Simulation summary

Task: estimate the r2SCAN result for monoclinic Na$_3$ScCl$_6$ [P2$_1$/c].
Answer: energy offset between the first and second valence bands 0.00 eV